WHfCN (P3m1, trigonal)
functional: PBEsol
crystallographic density D$_{x}$: 14.66 g/cm3
avg. NN distance r$_{NN}$: 2.203 Å
lattice parameter a: 2.970 Å
cell length c: 5.760 Å
average of the 6 shortest interatomic distances from the W site: 2.174 Å

tungsten sulfide WS$_{3}$ (P4/nmm, tetragonal)
functional: PBE
crystallographic density D$_{x}$: 3.520 g/cm3
avg. NN distance r$_{NN}$: 2.226 Å
lattice parameter a: 6.352 Å
cell length c: 6.548 Å
average distance from the S site to its first coordination shell: 2.285 Å

intermetallic AlMn (Pm-3m, cubic)
functional: PBEsol
remark: not the ground state
crystallographic density D$_{x}$: 5.514 g/cm3
avg. NN distance r$_{NN}$: 2.521 Å
lattice parameter a: 2.911 Å
average of the 8 shortest interatomic distances from the Al site: 2.521 Å
experiment: a = 2.98 Å (CsCl type); AlMn (τ (L1_0), P4/mmm): density = 5.2 g/cm³

SrSnHf2O6 (P4/mmm)
functional: PBEsol
crystallographic density D$_{x}$: 7.971 g/cm3
avg. NN distance r$_{NN}$: 2.214 Å
lattice parameter a: 4.094 Å
cell length c: 8.193 Å
average of the 12 shortest interatomic distances from the Sr site: 2.877 Å

Ti$_{2}$Se$_{3}$Te (P3m1, trigonal)
functional: PBE+D3(BJ)
crystallographic density D$_{x}$: 5.737 g/cm3
avg. NN distance r$_{NN}$: 2.591 Å
lattice parameter a: 3.491 Å
cell length c: 12.63 Å
average of the 6 shortest interatomic distances from the Ti site: 2.615 Å

niobium telluride NbTe$_{2}$ (P6$_{3}$/mmc, hexagonal)
functional: PBE+D3(BJ)
crystallographic density D$_{x}$: 7.713 g/cm3
avg. NN distance r$_{NN}$: 2.785 Å
lattice parameter a: 3.640 Å
cell length c: 13.07 Å
average of the 3 shortest interatomic distances from the Te site: 2.785 Å
experiment: NbTe2 (hexagonal): density = 7.62 g/cm³

MoAs (P63/mmc)
functional: LDA
crystallographic density D$_{x}$: 9.079 g/cm3
avg. NN distance r$_{NN}$: 2.528 Å
lattice parameter a: 3.288 Å
cell length c: 6.675 Å
average of the 6 shortest interatomic distances from the As site: 2.528 Å

cesium cadmium zinc chloride Cs$_{6}$CdZnCl$_{10}$ (I-42m, tetragonal)
functional: PBEsol
crystallographic density D$_{x}$: 3.604 g/cm3
avg. NN distance r$_{NN}$: 2.829 Å
lattice parameter a: 9.120 Å
cell length c: 14.73 Å
average of the 4 shortest interatomic distances from the Cd site: 2.442 Å

indium sodium oxide InNa$_{7}$O$_{4}$ (Cmmm, orthorhombic)
functional: PBE
crystallographic density D$_{x}$: 2.627 g/cm3
avg. NN distance r$_{NN}$: 2.318 Å
lattice parameter a: 6.802 Å
b: 9.297 Å
cell length c: 6.792 Å
average of the 2 shortest interatomic distances from the Na site: 2.390 Å

InAl3Sb4 (P-4m2)
functional: LDA
crystallographic density D$_{x}$: 4.736 g/cm3
avg. NN distance r$_{NN}$: 2.674 Å
lattice parameter a: 4.396 Å
cell length c: 12.39 Å
average of the 4 shortest interatomic distances from the In site: 2.770 Å

ZrTiSe4 (P-4m2)
functional: r2SCAN
crystallographic density D$_{x}$: 5.513 g/cm3
avg. NN distance r$_{NN}$: 2.621 Å
lattice parameter a: 4.547 Å
cell length c: 6.627 Å
average of the 2 shortest interatomic distances from the Se site: 2.621 Å

barium tantalum osmium oxide Ba$_{2}$TaOsO$_{6}$ (P4/mmm, tetragonal)
functional: PBEsol
crystallographic density D$_{x}$: 9.333 g/cm3
avg. NN distance r$_{NN}$: 2.154 Å
lattice parameter a: 4.055 Å
cell length c: 8.026 Å
average of the 6 shortest interatomic distances from the Os site: 2.035 Å